First-principles data

Sc2AsSb [R-3m, No. 166], (11-20) face, 5.9 Å thick layer by DFT (r2SCAN) → vacuum work function 4.30 eV
Rb2LiCrBr6 [P-3m1, No. 164], (10-10) face, 6.3 Å thick layer by DFT-PBEsol → EA 3.71 eV
Cd3ZnS2Te2 [Pmm2, No. 25], neutral cadmium-site vacancy (next to 4 Te), 32-atom supercell by r²SCAN+rVV10 (remark: doubtful: the moment doesn't fit the electron count, so bands are partly filled on this k-mesh) → calculated largest energy gap near the Fermi level 0.886 eV, calculated energy of the lowest unoccupied state relative to the highest occupied state 0.000 eV
Nb3Rh [Pm-3n] by DFT-PBEsol → bulk modulus B0 220 GPa
L12 MnPt3, (311) face, 5.8 Å thick layer by hybrid DFT (HSE06) (remark: doubtful: it includes the strain energy of another functional's geometry) → γ_surf 2.06 J/m^2
Mg2HgS3 [Fdd2, No. 43] by DFT (r2SCAN) → calculated smallest direct gap 2.197 eV
V2AlC MAX phase by vdW-DF-C09 → density of states within about 0.4 eV of the Fermi energy 0.539 states/eV per atom
SrCu4Ga4 [I4/m, No. 87], (101) face, 7.9 Å thick layer by DFT-PBEsol → calculated energy gap 0.00 eV
In2Te [P-3m1], (0001) surface, 11.0 Å film by MGGAC → vacuum work function 3.71 eV
TiRh2Al3, (110)-cut slab, ≈8-Å-thick layer with the outermost Al substituted by Co, indices in the ordered crystal's lattice basis by DFT-PBEsol → average nearest-neighbour interatomic distance 2.390 angstrom, thickness between the outermost atoms 6.368 angstrom, nearest-neighbour separation between a substitutional atom and the host film 2.182 angstrom
Ti6PtAu [Pm-3], Pd substituting for Au, 1 in 4 by optB88-vdW → density of states within about 0.4 eV of the Fermi energy 1.225 states/eV per atom
HfTi2V2N5 [I4/mmm] by DFT (r2SCAN) → density of states within about 0.2 eV of the Fermi energy 0.546 states/eV per atom
As2Te3 [P-1, No. 2], bismuth on the tellurium site (6-fold site), 1 out of 21 by rVV10 → a-axis lattice constant 4.155 angstrom, cell parameter along the b axis 4.165 angstrom, lattice constant c 10.18 angstrom, mean dopant–neighbour distance over the 6 closest atoms 3.031 angstrom, relative change in mean atomic volume -0.054 %
Au4Cu [I4/m, No. 87], (100) face, 9.6 Å thick layer by hybrid DFT (HSE06) → calculated energy gap 0.00 eV
MgMoRh2 [P4/mmm] by DFT-PBEsol → density of states within about 0.4 eV of the Fermi energy 0.657 states/eV per atom
BaHfN2 [P4/nmm], In substituting for Hf, 1 in 8 by SevenNet-l3i5 (machine-learned potential) → substitutional energy 4.84 eV
MgCd3Se4 [P3m1, No. 156], neutral cadmium-site vacancy (site 2 of 3), 32-atom supercell by DFT (r2SCAN) → average outward breathing displacement of the defect's nearest neighbours -0.084 angstrom, largest displacement of a host atom 0.131 angstrom
Mg14YSn [P-6m2], neutral Sn-on-Mg antisite (next to 12 Mg), 32-atom cell by DFT (r2SCAN) → average outward breathing displacement of the defect's nearest neighbours 0.002 angstrom, largest displacement of a host atom 0.043 angstrom
Ba5Bi2O2 [C2/m] by MS0 (remark: doubtful: it includes the strain energy of another functional's geometry) → E_form -1.76 eV atom⁻¹
TaWMo2P4 [P3m1, No. 156] by r²SCAN+SOC → density of states within about 0.4 eV of the Fermi energy 0.394 states/eV per atom
ZrCoSi3 [Cmmm, No. 65], (100) face, 3.8 Å thick layer by DFT-PBEsol → calculated energy gap 0.00 eV
Ca2RhAgN [P4/mmm, No. 123] by DFT (LDA) → bulk modulus B0 96 GPa
YCu3Al2 [Cmmm, No. 65], neutral copper-site vacancy (8-fold site), 36-atom supercell by DFT (r2SCAN) → density of states within about 0.4 eV of the Fermi energy 0.389 states/eV per atom
RhIn2, (10-10)-cut slab, approximately 13 Å thick, with Al on the outermost In sites by v2-sregTM → density of states within about 0.2 eV of the Fermi energy 0.425 states/eV per atom